Computed values

r2SCAN+rVV10 gives a vacuum-separated HfO2 (-111) slab containing 6 cation layers and constructed from the monoclinic structure (space group P21/c) (bare, doped with 1 La for Hf and 1 F for O per 44 Å² cell, dopants in the middle layers) (remark: not checked against measurements) a solution energy (taking up hexagonal La2O3 and HF and giving off monoclinic HfO2 and H2O) of 0.288 eV per La and a magnitude of the change in the vacuum-level step ΔE_vac due to doping of 0.43 eV.
r2SCAN on r2SCAN+rVV10 geometries gives a free-standing (101) film of 6 cation layers cut from tetragonal (P42/nmc) Hf0.5Zr0.5O2 (indexed on a 3.6 × 3.6 × 5.2 Å cell, Hf and Zr in alternate planes, bare, doped with 2 La for Hf and 1 O vacancy per 45 Å² cell, dopants in the outermost cation layer) (remark: not checked against measurements; the doped film is only metastable) a La doping energy ΔE with uptake of La2O3 (hexagonal) and release of HfO2 (monoclinic) of -1.107 eV per La and a doping-induced change in the vacuum level difference (dopant-side surface minus opposite surface) of -0.44 eV.
one-shot HSE06 on r2SCAN+rVV10 orbitals and geometries gives a vacuum-separated ZrO2 (-111) slab containing 6 cation layers and constructed from the monoclinic structure (space group P21/c) (bare, doped with 1 La for Zr and 1 interstitial H per 44 Å² cell, dopants in the middle layers) (remark: not checked against measurements) a dopant solution energy (H2O and hexagonal La2O3 consumed, monoclinic ZrO2 formed) of 0.927 eV per La.